First-principles data

Formula; System; Method; Remark; O 1s binding energy shift in the initial-state approximation, relative to the O mean in the pristine film [eV]; O 1s BE shift (initial state only, same atom, defective minus pristine) [eV]
a-In–Ga–Zn–O with cation ratio In:Ga:Zn = 1:3:6; "O atom (bonded to 1 Ga and 3 Zn; 3.24 Å from the defect) at interstitial H (charge +1; as a hydroxyl; nearest metals Zn at 2.4 Å, Zn at 2.5 Å, Zn at 2.7 Å, Ga at 2.9 Å and In at 2.9 Å)"; r2SCAN; "not checked against measurements; a learned potential made the glass; without the cell's charged background, about 0.2 eV higher per unit of positive charge; with the core hole its sign may differ"; -0.38; 0.05
a-InZnO (In:Zn = 1:1); "O atom (bonded to 2 In and 2 Zn; 3.02 Å from the defect) at an O vacancy holding one H (charge -1; as H on metal; the missing O was bonded to 3 In and 1 Zn; nearest metals In at 1.7 Å, In at 2.3 Å, In at 2.5 Å, In at 2.5 Å and Zn at 3.5 Å)"; r2SCAN; "not checked against measurements; a learned potential made the glass; it may ionize in a larger cell; metals trap two of the electrons, and in HSE06 such forms are almost never as stable as charge +1; without the cell's charged background, about 0.2 eV higher per unit of positive charge; with the core hole its sign may differ"; 0.41; 0.35
a-In–Ga–Zn–O with cation ratio In:Ga:Zn = 5:1:3; "O atom (bonded to 1 In and 2 Zn; to 2 In and 2 Zn without the defect; 3.23 Å from the defect) at interstitial H (charge -1; as a hydroxyl; nearest metals Zn at 2.7 Å, In at 2.8 Å, In at 2.8 Å, In at 2.8 Å and Zn at 2.9 Å)"; r2SCAN; "not checked against measurements; a learned potential made the glass; it may ionize in a larger cell; metals trap two of the electrons, and in HSE06 such forms are almost never as stable as charge +1; includes a lasting rearrangement of the glass; without the cell's charged background, about 0.2 eV higher per unit of positive charge; with the core hole its sign may differ"; -0.19; 0.42
amorphous phase of InGaZnO4 (3 K/ps quench); "O atom (bonded to 1 In, 1 Ga and 1 Zn; 3.16 Å from the defect) at an O vacancy holding one H (charge +1; as H on metal; the missing O was bonded to 3 In; nearest metals In at 2.1 Å, In at 2.1 Å, In at 2.2 Å, Zn at 2.9 Å and Ga at 3.4 Å)"; r2SCAN; "not checked against measurements; a learned potential made the glass; without the cell's charged background, about 0.2 eV higher per unit of positive charge; with the core hole its sign may differ"; -0.12; 0.18
a-In–Ga–Zn–O with cation ratio In:Ga:Zn = 4:2:3; "O atom (bonded to 3 In and 1 Zn; 3.04 Å from the defect) at interstitial H (charge +1; as a hydroxyl; nearest metals Zn at 2.5 Å, In at 2.6 Å, In at 2.9 Å, In at 3.1 Å and Ga at 3.2 Å)"; r2SCAN; "not checked against measurements; a learned potential made the glass; without the cell's charged background, about 0.2 eV higher per unit of positive charge; with the core hole its sign may differ"; 0.76; 0.43
a-In–Ga–Zn–O with cation ratio In:Ga:Zn = 1:2:1; "O atom (bonded to 1 In, 2 Ga and 1 Zn; 3.87 Å from the defect) at an O vacancy (charge +2; the missing O was bonded to 1 In, 1 Ga and 1 Zn; nearest metals Zn at 2.1 Å, Ga at 2.7 Å, In at 2.9 Å, Zn at 3.4 Å and Ga at 3.5 Å)"; r2SCAN; "not checked against measurements; a learned potential made the glass; includes a lasting rearrangement of the glass; without the cell's charged background, about 0.2 eV higher per unit of positive charge; with the core hole its sign may differ"; -0.14; -0.04
a-InZnO (In:Zn = 1:3); "O atom (bonded to 1 In and 3 Zn; 3.03 Å from the defect) at an O vacancy holding two H (charge 0; as two H on metals; the missing O was bonded to 1 In and 3 Zn; nearest metals Zn at 1.9 Å, Zn at 2.1 Å, Zn at 2.2 Å, In at 2.3 Å and Zn at 3.0 Å)"; r2SCAN; "not checked against measurements; a learned potential made the glass; with the core hole its sign may differ"; 0.20; 0.05
a-In–Ga–Zn–O with cation ratio In:Ga:Zn = 3:1:1; "O atom (bonded to 4 In; 3.37 Å from the defect) at an O vacancy (charge +2; the missing O was bonded to 4 In; nearest metals In at 2.4 Å, Ga at 2.4 Å, In at 2.6 Å, In at 2.7 Å and In at 2.7 Å)"; r2SCAN; "not checked against measurements; a learned potential made the glass; the structure isn't a minimum in HSE06; without the cell's charged background, about 0.2 eV higher per unit of positive charge; with the core hole its sign may differ"; -0.32; 0.17
a-GaZnO (Ga:Zn = 1:2); "O atom (bonded to 1 Ga and 3 Zn; 2.88 Å from the defect) at an O vacancy holding one H (charge +1; as H on metal; the missing O was bonded to 2 Ga and 1 Zn; nearest metals Ga at 1.8 Å, Zn at 1.9 Å, Zn at 2.5 Å, Ga at 3.2 Å and Zn at 3.6 Å)"; r2SCAN; "not checked against measurements; a learned potential made the glass; includes a lasting rearrangement of the glass; without the cell's charged background, about 0.2 eV higher per unit of positive charge; with the core hole its sign may differ"; 0.02; 0.10
a-In–Ga–Zn–O with cation ratio In:Ga:Zn = 1:3:2; "O atom (neighbours Ga at 1.83 Å (which has 3 O), Ga at 1.94 Å (4 O), Zn at 2.07 Å (4 O); 1.97 Å from the defect) at an O vacancy holding one H (charge +1; as H on metal; the missing O was bonded to 3 Ga; nearest metals Ga at 1.7 Å, Ga at 1.9 Å, Ga at 2.0 Å, Zn at 3.5 Å and Zn at 3.5 Å)"; r2SCAN; "not checked against measurements; a learned potential made the glass; without the cell's charged background, about 0.2 eV higher per unit of positive charge; with the core hole its sign may differ"; 0.34; 0.81
a-In–Ga–Zn–O with cation ratio In:Ga:Zn = 4:1:1; "O atom (bonded to 1 In, 1 Ga and 2 Zn; 2.91 Å from the defect) at interstitial H (charge -1; as H on metal; nearest metals In at 1.8 Å, In at 1.9 Å, Zn at 3.1 Å, In at 3.3 Å and Ga at 3.3 Å)"; r2SCAN; "not checked against measurements; a learned potential made the glass; usually not the lowest form at this charge; without the cell's charged background, about 0.2 eV higher per unit of positive charge; with the core hole its sign may differ"; -0.03; 0.02
amorphous form of Ga2O3; "O atom (bonded to 3 Ga; 3.33 Å from the defect) at interstitial H (charge -1; as a hydroxyl; nearest metals Ga at 2.4 Å, Ga at 2.7 Å, Ga at 3.6 Å, Ga at 3.7 Å and Ga at 3.7 Å)"; r2SCAN; "not checked against measurements; a learned potential made the glass; metals trap two of the electrons, and in HSE06 such forms are almost never as stable as charge +1; without the cell's charged background, about 0.2 eV higher per unit of positive charge; with the core hole its sign may differ"; -0.27; -0.13
a-In–Ga–Zn–O with cation ratio In:Ga:Zn = 2:1:3; "O atom (bonded to 1 In and 3 Zn; 3.94 Å from the defect) at interstitial H (charge -1; as a hydroxyl; nearest metals Zn at 2.3 Å, Zn at 2.4 Å, Zn at 2.5 Å, In at 2.5 Å and Zn at 2.7 Å)"; r2SCAN; "not checked against measurements; a learned potential made the glass; it may ionize in a larger cell; metals trap two of the electrons, and in HSE06 such forms are almost never as stable as charge +1; includes a lasting rearrangement of the glass; without the cell's charged background, about 0.2 eV higher per unit of positive charge; with the core hole its sign may differ"; 0.15; 0.28
amorphous In-Ga oxide (In:Ga = 3:1); "O atom (bonded to 3 In and 1 Ga; 3.52 Å from the defect) at an O vacancy (charge 0; the missing O was bonded to 1 In and 2 Ga; nearest metals Ga at 2.0 Å, In at 2.0 Å, Ga at 2.7 Å, Ga at 3.2 Å and In at 3.5 Å)"; r2SCAN; "not checked against measurements; a learned potential made the glass; with the core hole its sign may differ"; 0.26; 0.01
amorphous In-Ga-Zn oxide (In:Ga:Zn = 1:1:4); "O atom (bonded to 1 In and 3 Zn; 3.01 Å from the defect) at an O vacancy holding one H (charge +1; as H on metal; the missing O was bonded to 4 Zn; nearest metals Zn at 2.0 Å, Zn at 2.0 Å, Zn at 2.0 Å, Zn at 3.0 Å and Zn at 3.4 Å)"; r2SCAN; "not checked against measurements; a learned potential made the glass; without the cell's charged background, about 0.2 eV higher per unit of positive charge; with the core hole its sign may differ"; 0.01; 0.24
a-InGaO (In:Ga = 1:1); "O atom (bonded to 3 Ga; 2.16 Å from the defect) at interstitial H (charge +1; as a hydroxyl; nearest metals In at 2.7 Å, In at 2.7 Å, In at 2.9 Å, Ga at 2.9 Å and In at 3.0 Å)"; r2SCAN; "not checked against measurements; a learned potential made the glass; without the cell's charged background, about 0.2 eV higher per unit of positive charge; with the core hole its sign may differ"; 0.02; 0.09